First-principles data

Mg2LaInSi (I4mm), Pb substituting for Mg, 1 in 10 / vdW-DF-cx / N(E) within ~0.4 eV of E_F: 0.490 states/eV per atom
Nb4Si3 (I4/mmm) / SevenNet-l3i5 (machine-learned potential) / V/N: 16.3 Å^3/atom
TaMnPt2 (P4/mmm), neutral Ta vacancy, 32-atom cell, from the pure elements / PET-OMat-S (machine-learned potential) / formation energy: 1.75 eV
AlNi2P (P21/c) / r2SCAN meta-GGA / V/N: 12.2 Å^3/atom
ordered GaP0.5As0.5, (010) film, about 14 Å thick ({11-20} on the underlying hexagonal axes), with N for the outermost As / PBEsol+D3 / conduction band minimum below the vacuum level: 4.10 eV
Ga2InP3 (C2) / r2SCAN+D3(BJ)-ATM+SOC (remark: doubtful: it includes the strain energy of another functional's geometry) / formation energy: -0.45 eV/atom
Hf3Ge (P1), neutral Ge_i, 32-atom cell / DFT (PBEsol) / N(E) within ~0.4 eV of E_F: 0.715 states/eV per atom
(010)-oriented CoY3Te surface (P21/m), 7.8 Å film / HISS+SOC (remark: doubtful: it includes the strain energy of another functional's geometry) / specific surface energy: 0.96 J/m²
half-Heusler PtYbSb, neutral N_i, 24-atom cell / r2SCAN meta-GGA / largest host-atom relaxation distance: 0.440 Å
(110)-oriented Zn5Cu4Ag surface (P4/mmm), 8.1 Å film / r2SCAN+D3(BJ)-ATM (remark: doubtful) / N(E) within ~0.2 eV of E_F: 0.258 states/eV per atom
MoTiW2S8 (P3m1), vanadium atom occupying a Mo lattice site, 1 in 4 / BEEF-vdW (remark: doubtful: it includes the strain energy of another functional's geometry) / ΔE_sub: 0.11 eV
TlNaFr2Cl6 (Fm-3m) / HSE06 hybrid DFT / theoretical widest DOS gap near the Fermi level E_F: 3.201 eV / theoretical HOMO-LUMO energy gap ΔE_HL: 3.201 eV
Sn6GaIn8 (R-3), Cd_In (13-fold site), 1 in 16 / SCAN+rVV10 (remark: doubtful: it includes the strain energy of another functional's geometry) / ΔE_sub: 0.30 eV
AuCuCs2Cl6 (I4/mmm) / MACE-MPA-0 (machine-learned potential) / bulk elastic modulus: 14 GPa
Ir4NbMg3 (P4/mmm), Pb_Mg (site 3 of 3), 1 in 12 / HSE06 hybrid DFT / N(E) within ~0.4 eV of E_F: 0.144 states/eV per atom
(010)-oriented ordered InGa0.5Al0.5Se3 surface (C2/c), 8.2 Å film / HSE06 hybrid DFT / theoretical energy band gap: 1.37 eV